Calculated properties

r2SCAN+rVV10 predicts that a neutral H interstitial (H(i)) in lithium hexafluoroplatinate(IV) (No. 136) (36-atom cell) has a computed largest spacing between adjacent energy levels near the Fermi level of 1.631 eV and a computed HOMO-LUMO energy gap ΔEHL of 0.000 eV.